Calculated properties

Task: estimate the GGA-PBEsol result for Al substituting for Si (next to 3 Hf, 4 Si and 1 Ti) in HfTiSi4 (space group C2/m) (4.17% Al).
Answer: electronic density of states near the Fermi level (within about 0.4 eV) 0.267 states/eV per atom